DFT results

CuAgWS4 (I222) by r2SCAN+rVV10 → me* 1.47 m_0
BaCa2O3 (Immm, no. 71) by DFT (PBEsol) → me* 0.59 m_0